[r2SCAN] InHf3N2 (P63/mmc): surface energy γ of the lowest-energy face in its most stable termination at the nitrogen-rich limit = 1.69 J/m²